- CsGeBiBr6 in P312, #149: DFT-PBEsol Hill shear modulus 3.57 GPa, Hill Young's modulus EH 9.70 GPa, second-order elastic constant C11 20.08 GPa, second-order elastic constant C12 12.38 GPa
- Sr2Cu2CoO2Se2 in I4/mmm, #139, Mg_{Cu}, substitution level 1/8: DFT-PBEsol electronic density of states near the Fermi level (within about 0.4 eV) 0.343 states/eV per atom, spin polarization around the Fermi energy -74.48 %, total spin moment per cell 7.828 μB, max. atomic spin moment ms 1.744 μB
- LaPdNiGe2 in P4/nmm, #129: SevenNet-l3i5 (machine-learned potential) lowest q = 0 optical phonon frequency ν_opt (minus sign if imaginary) 63.98 cm^-1
- Li2O, (311) film, about 14 Å thick, with Cu for the outermost Li: HSEsol calculated bandgap 3.1 eV
- La2Rh3PdGa4 in C222, #21, Ge_{Ga} (site 1 of 3), substitution level 1/12: DFT-PBEsol (remark: doubtful: the k-mesh, or the interpolation on it, may be too coarse) lattice constant a 6.005 Å, b 6.042 Å
- Y2PdAu3Ga4 in P-4m2: optB88-vdW electronic density of states near the Fermi level (within about 0.4 eV) 0.479 states/eV per atom
- W2TiSi2C5 in P3m1, #156, V_{W}[0] (site 1 of 2), cell size N_atoms = 40: OFR2 electronic density of states near the Fermi level (within about 0.4 eV) 0.357 states/eV per atom
- wolframite NiWO4, As_{W}, doped with 25% arsenic: ωB97X (remark: not the ground state) total spin moment per cell 7 μB, max. atomic spin moment ms 1.715 μB
- La4Ge2As in I-42d, #122, Al_{Ge}, substitution level 1/8: DFT (r2SCAN) energy of substitution 1.7 eV
- MgI2 in P3m1, #156, S_{I} (site 3 of 6), substitution level 1/24: TPSSh calculated widest band gap in the vicinity of the Fermi level 3.086 eV, calculated energy gap between occupied and unoccupied states 0.969 eV, total spin moment per cell 1 μB, max. atomic spin moment ms 0.448 μB
- CsCaHF2 in P4/mmm, Rb substituting for Cs, 1 in 8: DFT (LDA) (remark: doubtful: it includes the strain energy of another functional's geometry) energy of substitution 0.2 eV
- SiGe(001) slab in Pmma, #51, hydrogen-terminated film, 16.6 Å thick: DFT (LDA) electron affinity χ 4.0 eV
- In5Al2N2P5 in Imm2, #44, P_{N}[0] (next to 2 Al and 2 In), 28-atom supercell, elemental reference states: r²SCAN+D4 (remark: doubtful: it includes the strain energy of another functional's geometry) defect formation enthalpy ΔHf -0.7 eV
- YIrZn in P31m, #157: TM electronic density of states near the Fermi level (within about 0.4 eV) 0.489 states/eV per atom
- BaSr, (10-10) film, about 11 Å thick, with Eu for the outermost Ba: HSEsol total magnetic moment per atom 1.3 μ_B/atom
- K2Ag2TiS4 in P1: hybrid DFT (HSE06) lowest photon energy hν with α ≥ 10 μm⁻¹ 2.847 eV, reflectivity at 589 nm 17.69 %, RI at 589 nm 2.447, extinction coefficient at 589 nm 0.098, RI at 193 nm 1.987, extinction coefficient at 193 nm 1.184